DFT results

1. TcCo2In4 (P4/mmm): r2SCAN ΔE_f 0.12 eV/atom